crystal	symmetry	case	functional	result
Zn4P6ON12	#217	-	r2SCAN meta-GGA	maximum Pockels coefficient r_max 1.23 pm/V; largest EO figure of merit n³r 10.3 pm/V; largest n³r divided by the dielectric constant along the field 1.20 pm/V; optical index n 2.035
SrCaO4	#12	positive charge carriers (holes)	HSE06+SOC	600 K Seebeck coefficient when doped to 1e+18 carriers per cubic centimeter 795 μV K⁻¹; 600 K Seebeck coefficient when doped to 1e+19 carriers per cubic centimeter 597 μV K⁻¹; 600 K Seebeck coefficient when doped to 1e+20 carriers per cubic centimeter 399 μV K⁻¹; 600 K Seebeck coefficient when doped to 1e+21 carriers per cubic centimeter 206 μV K⁻¹